First-principles data

At the DFT (r2SCAN) level, the Sc3Fe7B2 (01-15) surface [R-3m, No. 166] shows a surface energy of 2.31 J/m2.
According to r²SCAN+U, Li4Ni3Mn3W2O16 [Cm, No. 8] has a cell volume per atom of 10.2 Å³ per atom.
According to DFT (r2SCAN), NaScZrO4 [Pmc21, No. 26] has a cell volume per atom of 12.2 Å³ per atom.
At the DFT (r2SCAN) level, Cs2CoSe2 [Ibam, No. 72] shows a computed VBM–CBM gap of 1.55 eV.
At the DFT (r2SCAN) level, MgZr3Fe8 [R3m, No. 160] shows a modulus of rigidity of 76 GPa and an E-modulus of 192 GPa.
According to hybrid DFT (HSE06), Ni5O8 [R-3m, No. 166] has a net magnetic moment μ of 0.00 μB per atom.
At the hybrid DFT (HSE06) level, Zn3BeS4 [R3m, No. 160] shows a computed VBM–CBM gap of 3.75 eV.
According to DFT (r2SCAN), Cu3MgFe2O8 [R-3m, No. 166] has a maximum local magnetic moment of 3.49 μ_B, a magnetic polarization J of 0.41 T, an abs(P(E_F)) of 100 % and a min(E_non-FM) − E_FM of -249 meV per magnetic atom.
At the DFT (r2SCAN) level, NdNiRu [Imma, No. 74] shows an incompressibility of 139 GPa.
At the r²SCAN+U level, sodium iron trifluoride (NaFeF3) [Cmcm, No. 63] shows a formation energy from the elements of -2.72 eV/atom.
According to r²SCAN+rVV10, the (10-10) surface of wurtzite CdS [P63mc] has a surface energy of 0.54 J/m2.
At the DFT (r2SCAN) level, Al4GeO8 [C2/m] shows a formation energy from the elements of -2.97 eV/atom.